Simulation summary

At the r2SCAN+rVV10 level, NiMnSe3 (space group P21/c) shows a net moment of 0.00 μB/atom.
At the PBE level, rhombohedral cobalt rhenium fluoride CoReF6 (space group R-3) shows a net moment of 0.00 μB/atom.
According to r2SCAN, cubic thorium boride ThB6 (space group Pm-3m) has a net moment of 0.00 μB/atom.
At the r2SCAN level, RbBF4 (space group Pnma) shows a net moment of 0.00 μB/atom.
At the r2SCAN level, hexagonal lutetium vanadium boride LuV2B6 (space group P6/mmm) shows a net moment of 0.00 μB/atom.
According to r2SCAN, tetragonal uranium zirconium telluride UZrTe8 (space group P4/mcc) (remark: the magnetic order is undecided) has a net moment of 0.20 μB/atom.
At the PBE level, orthorhombic intermetallic CaPtSn (space group Pnma) shows a net moment of 0.00 μB/atom.
At the r2SCAN level, cubic rubidium fluoride RbF2 (space group Pa-3) (remark: the magnetic order is undecided) shows a net moment of 0.33 μB/atom.
According to HSEsol, monoclinic potassium gold telluride KAuTe2 (space group C2/m) has a net moment of 0.00 μB/atom.
At the PBE level, Li3TaS4 (space group Pmn21) shows a net moment of 0.00 μB/atom.
At the r2SCAN+U+rVV10 level, monoclinic Li7V2O2Br9 (space group C2/m) (remark: the magnetic order is undecided) shows a net moment of 0.20 μB/atom.
According to PBE, ScPt (space group Cmcm) has a net moment of 0.00 μB/atom.